Calculated properties

C₁₄H₁₁CdClN₄S (space group P-1) by r2SCAN+rVV10 -> mean Bader charge (Cd) 1.26 e, mean Bader charge (C) 0.27 e, mean Bader charge (N) -1.34 e, mean Bader charge (H) 0.08 e, mean Bader charge (S) 0.14 e, mean Bader charge (Cl) -0.68 e
Rb₃SnS₃ (space group C2/m) by r2SCAN+rVV10 -> energy above hull 8 meV/atom, cohesive energy 3.39 eV/atom, density 3.39 g/cm³, formation energy with spin-orbit coupling -1.215 eV/atom
TiTa₂Be₉ (space group R-3m) by r²SCAN -> electrons per atom (filled shells, Ti 3d) 2.7, band centre from the Fermi level (filled shells, Ti 3d) -1.35 eV, electrons per atom (filled shells, Ta 5d) 3.8, band centre from the Fermi level (filled shells, Ta 5d) -1.75 eV
Y₅Sn₃Ge (space group P6₃/mcm) by r²SCAN -> electrons per atom (filled shells, Ge 4s) 1.4, band centre from the Fermi level (filled shells, Ge 4s) -8.20 eV, electrons per atom (filled shells, Ge 4p) 2.9, band centre from the Fermi level (filled shells, Ge 4p) -1.96 eV
SrBi4Fe5O15 (space group P1) by r2SCAN+U shifted to the HSE06 gap -> refractive index at long wavelengths 2.54, electronic permittivity 6.47, refractive index at 589 nm 2.17, birefringence at long wavelengths 0.329, birefringence at 589 nm 0.293, onset of direct absorption at 1 per μm 1.18 eV
K₂Pt(IO₃)₆ (space group R-3) by HSE06 -> calculated least direct gap 4.08 eV, calculated band gap with spin-orbit coupling 3.93 eV, calculated least direct gap with spin-orbit coupling 4.04 eV
YPS₄ (space group P2₁/c) by r2SCAN+rVV10 -> hole density of states mass 2.4 m_e, effective density of valence states at 300 K 9.6e+19 per cm³, distance to the next valence band 0.03 eV
TmNi₂Ge₂ (space group I4/mmm) by r²SCAN -> reflectance (450 nm) 40 %, reflectance (550 nm) 38 %, reflectance (633 nm) 44 %, reflectance (650 nm) 47 %
SrCoGe₃ (space group Cmmm) by r²SCAN -> resistivity times mean free path along worst axis 56.8 ×10⁻¹⁶ Ω m²
RbLaZnBr₆ (space group P-31c) by r2SCAN+rVV10 -> hole mass (in the ab plane) 6.7 m_e, hole mass (along c) 22 m_e
Cr₅FeRh₆ (space group Immm) by r²SCAN -> field gradient Vzz (Fe) -1.39 ×10²¹ V/m², field gradient's asymmetry (Fe) 0.86
LaYIn (space group P6₃/mmc) by r²SCAN -> absorption of a small sphere in water (400 to 700 nm) 19 μm²/μm³, absorption of a small sphere in water (700 to 1350 nm) 6.2 μm²/μm³